We ran LDA on HfO2:Sc,P (9.38 and 9.38 cat%, respectively) in the monoclinic P21/c phase (fully relaxed Hf26Sc3P3O64 supercell, one special quasi-random structure) and found that its tr(ε^S)/3 (static, relative) is 16.7, its lowest principal static dielectric constant at constant strain is 14.7, its intermediate principal value of the clamped static dielectric tensor is 16.1 and its maximum principal value of the clamped static dielectric tensor (constant strain) is 19.3.

When hcp Ru(10-10) surface covered by a thin Al2O3 layer quenched from the melt (coverage 49 atoms/nm², average of 2 configurations, top two substrate layers 0.78 Å apart as cut, 92 Å² surface cell) is calculated with r2SCAN + Boltzmann transport (remark: this method missed its lab check; a learned potential made the layer), the diffusivity of surface scattering, 1 - p (0 if perfectly specular) is 0.809, the resistivity increase due to surface scattering times film thickness, per surface, for thick films, averaged over the direction of current flow is 5.47 μΩ cm nm, the excess resistivity × film thickness per surface, thick-film limit, for current flow along [1-210] is 7.11 μΩ cm nm and the excess resistivity × film thickness per surface, thick-film limit, for current flow along [0001] is 3.82 μΩ cm nm.

We ran transition-state theory on PBE0-D3(BJ) on the gas-phase reaction Ta(OEt)5 + H2S → Ta(OEt)4(SH) + EtOH (remark: not checked against measurements; the saddle lies below the separated products; the barrier from the reactants' complex may be much higher) and found that its log10 of the pseudo-first-order rate constant in s⁻¹ at 100 Pa of co-reactant and 200 °C is 1.1, its log10 of the pseudo-first-order rate constant in s⁻¹ at 100 Pa of co-reactant and 300 °C is 1.2 and its log10 of the pseudo-first-order rate constant in s⁻¹ at 100 Pa of co-reactant and 400 °C is 1.3.

When substitutional oxygen (O_Si) in Si (charge -1, C2v symmetry, local vibrational mode: the highest of 2, an asymmetric Si-O-Si stretch) is calculated with r²SCAN, the ν_harm(¹⁸O) − ν_harm(¹⁶O) for isotopic substitution of the defect O is -39.6 1/cm.

We ran HSE on a bismuth-on-tungsten substitution (Bi_W) in tungstenite (WS2) (space group P63/mmc) (remark: a lower state may be missing; this method missed its lab check) and found that its highest thermodynamically stable charge state is 0.00 e.

When an O vacancy with added N near the interface of amorphous HfO2 on amorphous InGaZn4O7 (0.2 Å into the amorphous HfO2 from interface 1) is calculated with HISS (remark: one site in one model; a metastable level in HSE06; the glass itself may hold the carrier; includes a wider rearrangement of the stack; the same calculation in HSE06 missed its lab check), the (+2/+1) charge transition level above the VBM of amorphous InGaZn4O7 is 2.89 eV and the (+1/0) charge transition level above the VBM of amorphous InGaZn4O7 is 2.46 eV.

When B on Si's site next to C on Si's site in β-Si3N4 (space group P63/m) (charge +1, Cs symmetry, local vibrational mode: the 4th highest of 4 found about its light atoms, mostly of atoms other than the defect's C and B, in a phonon gap) is calculated with r²SCAN (remark: its lab check passed, but had no case like this; further local modes may be missing), the wave number within the harmonic approximation is 786 1/cm, the harmonic vibrational frequency with the defect's ¹¹B replaced by ¹⁰B is 790 1/cm and the harmonic wavenumber after ¹⁴N → ¹⁵N isotope substitution at an N site 1.59 Å from the defect B atom is 773 1/cm.

We ran transition-state theory on optB88-vdW//r2SCAN+rVV10 on the reaction SiH3(NiPr2) → SiH2(NiPr2)* + H* (SiH3(NiPr2) = (diisopropylamino)silane) at a full inhibitor layer of butanethiol (bound by BuSH → C4H9S* + ½ H2; 6.1 per nm²) on pristine Cu(111) (surface cell area 1.48 nm², p = 10 Pa) (remark: not checked against measurements; a surface atom is drawn up, over an unknown barrier; from a constrained structure, not a true saddle; the final products' energy is unknown; with estimated vibrations) and found that its log₁₀ of the net reaction rate per surface site (s⁻¹) at 150 °C, side reactions ignored is -33.5, its log₁₀ of the net reaction rate per surface site (s⁻¹) at 250 °C, side reactions ignored is -27.3 and its log₁₀ of the net reaction rate per surface site (s⁻¹) at 350 °C, side reactions ignored is -23.1.

We ran transition-state theory on HSE06-D3(BJ)//r2SCAN+rVV10 on the reaction [C6H5N]H* + Mo(NtBu)2(NMe2)2 → [C6H5N]Mo(NtBu)2(NMe2)* + HNMe2 (Mo(NtBu)2(NMe2)2 = bis(tert-butylimido)bis(dimethylamido)molybdenum) at a full inhibitor layer of aniline (bound by aniline + OH* → C6H6N* + H2O; 4.5 per nm²), less one molecule per cell, on amorphous Al2O3 with 7.2 OH per nm² (1.11 nm² cell, gas at 10 Pa) (remark: not checked against measurements; crowded by its periodic images; one patch of a glass that a learned potential made; the slab has a lower form; with estimated vibrations) and found that its Arrhenius parameter Ea for the rate constant from the adsorbed state at 250 °C is 2.78 eV and its decadic logarithm of the rate coefficient in s⁻¹ for reaction out of the adsorbed state at 250 °C is -16.6.

We ran r2SCAN+rVV10 with PBEsol's Born charges and ε∞ on rutile TiO2 ((100) film at -1% biaxial strain, space group Pnnm, the ideal rutile cell's axes, single domain at 0 K and fixed strain) (remark: this method missed its lab check; undoped rutile TiO2 comes out much too soft) and found that its isotropic average of the static dielectric tensor is 227, its through-thickness static relative permittivity is 236, its static κ along the a axis is 236, its static κ along the b axis is 176 and its static dielectric constant along c is 268.

We ran transition-state theory on rev-vdW-DF2//r2SCAN+rVV10 on the reaction O-H* + Hf(MeCp)2Me(OMe) → O-Hf(MeCp)2(OMe)* + CH4 (Hf(MeCp)2Me(OMe) = methoxo(methyl)bis(methylcyclopentadienyl)hafnium) at a full inhibitor layer of butanethiol (bound by BuSH + OH* → C4H9S* + H2O; 3.3 per nm²), less one molecule per cell, on amorphous HfO2 with 6.7 OH per nm² (1.19 nm² cell, gas at 10 Pa) (remark: not checked against measurements; one patch of a glass that a learned potential made; with estimated vibrations) and found that its log₁₀ of the net reaction rate per surface site (s⁻¹) at 150 °C, side reactions ignored is -3.3, its log₁₀ of the net reaction rate per surface site (s⁻¹) at 250 °C, side reactions ignored is -3.7 and its log₁₀ of the net reaction rate per surface site (s⁻¹) at 350 °C, side reactions ignored is -4.0.

When a surface Co atom (bonded to 9 Co, and to F of the adsorbate; level with the adsorbate-free surface's top heavy atom; one of 6 alike) beside reacted ClF3 (split into Cl (on Co) and 3 × F (on Co)) on bare Co(0001) (coverage 1.19 per nm²) is calculated with PBEsol ΔSCF on r2SCAN+rVV10 geometries (remark: its lab check passed, but had no case like this; its calibration, in a metal, may not carry over; other products may be lower; about the mean of a spin-split line), the EB(Co 2p3/2) (EF = 0, calibrated to one experimental line) is 778.18 eV.

When Si on Hf's site in a stack of monoclinic HfO2(010) between Mo(110) electrodes (2.9 Å from the electrode's outer plane at interface 1, at a site bonded to 1 Mo + 5 O, 9.4×10¹³ per cm²) is calculated with r²SCAN (remark: one site in one model; includes another atom's leaving its site), the electrons donated by the defect to the electrode (Bader) is -0.81, the d(Si–O), shortest bond of the Si atom is 1.68 Å and the qB(Si), the net Bader charge is 1.98 e.

When the band of the bend of OH bonded to three In (the higher in wavenumber of 2 such; one mode per cell) at the reacting site after the step O-H* + MoO2Cl2 → O-MoO2Cl* + HCl on In2O3(111) (bixbyite, hydroxylated, 3.4 bridging OH/nm²) (cell covering 1.8 square nanometres) is calculated with GGA-PBEsol (remark: not checked against measurements; noisy force constants; the product may have lower forms), the per-cell infrared absorption intensity for light polarized normal to the surface is 0.0 km/mol.

We ran scalar-relativistic r2SCAN on an isolated system of one neutral gallium atom and one neutral osmium atom (lowest state identified, spin-unrestricted SCF) and found that its net number of unpaired electrons at 1.4 Å is 3, its net number of unpaired electrons at 1.5 Å is 3, its net number of unpaired electrons at 1.6 Å is 3, its net number of unpaired electrons at 1.8 Å is 3, its net number of unpaired electrons at 2 Å is 3 and its net number of unpaired electrons at 2.2 Å is 3.

We ran harmonic transition-state theory on rev-vdW-DF2 on the reaction AlH2(Me-amd)* → AlH2* + Me-amd* on Al-terminated θ-CuAl2(001) (Me-amd: N,N'-dimethylacetamidinate) (remark: this method missed its lab check on barriers; DFT didn't follow the whole path) and found that its log10 of the rate constant of the forward reaction in s⁻¹ at 200 °C is 6.7, its log10 of the rate constant of the forward reaction in s⁻¹ at 300 °C is 8.1, its log10 of the rate constant of the forward reaction in s⁻¹ at 400 °C is 9.1, its log10 of the site-normalized backward rate constant in s⁻¹ at unit coverages, 300 °C is 8.1 and its log₁₀ of the surface reaction probability per collision from the gas phase at 300 °C is 0.0.